Simulation summary

Li2MgS4Sn (I-42m, #121) by DFT-r2SCAN => E_form -1.23 eV/atom
N4TaZr3 (Pmm2, #25) by PET-OMat-S (machine-learned potential) => E_form -1.60 eV/atom
LiYS2 (P3m1) by DFT-HSE06 => electron band mass 0.88 m_e
NiZrO3 (R-3) by M06-SX => net magnetization 0.40 μB per atom
CsCuSe (Cmcm) by MACE-MPA-0+D3(BJ) (machine-learned potential) => E_form -0.66 eV/atom
Al2GaMoSc2 (C2/m, #12) by PET-OMAD-S (machine-learned potential) => V/N 17.5 Å³/atom
PbSn3Te3Se (Amm2) by HISS => V/N 31.9 Å³/atom
ordered Ga0.5Al0.5N (P4/nmm, #129), at 4 GPa by HSE06+BSE => BSE refractive index at 589 nm 2.458
ordered PbSi0.25Ge0.75 (P3m1, #156) by PET-OMAD-S (machine-learned potential) => GH 16.69 GPa, isotropic Young's modulus in the Voigt–Reuss–Hill (VRH) scheme 44.13 GPa, second-order elastic constant C11 65.55 GPa, second-order elastic constant C12 32.58 GPa, second-order elastic constant C13 24.72 GPa, second-order elastic constant C33 76.82 GPa
NbRuGe (P-6m2) by DFT-PBEsol (remark: without LO-TO splitting) => highest phonon wavenumber at q = 0 (without LO–TO splitting) 274 cm-1
Al3IrMo3Ru (P3m1, #156) by PET-OMAD-S (machine-learned potential) => GH 79.98 GPa, isotropic Young's modulus in the Voigt–Reuss–Hill (VRH) scheme 212.0 GPa, second-order elastic constant C11 325.9 GPa, second-order elastic constant C12 152.6 GPa, second-order elastic constant C13 124.0 GPa, second-order elastic constant C33 370.0 GPa
AgCl6NaSn2 (R3, #146) by r2SCAN+D3(BJ) (remark: doubtful: it includes the strain energy of another functional's geometry) => E_form -1.23 eV/atom
pyrite-type magnesium peroxide, -1.5% biaxial strain in the (001) plane by DFT-PBEsol => static k value 6.3
Cu2Ni (I4/mmm, #139), -2.4% uniaxial strain along [110], other dimensions held by MEAM (force field) (remark: without LO-TO splitting) => highest phonon wavenumber at q = 0 (without LO–TO splitting) 253 cm-1
MoRhTa6 (Cmmm, #65) by optPBE-vdW => calculated band gap 0.00 eV
Rb3BAs2 (C2/c), at 1.5 GPa by PET-MAD-S 1.6 (machine-learned potential) => frequency of the lowest Γ-point optical mode (negative values denote imaginary frequencies) 48.83 cm-1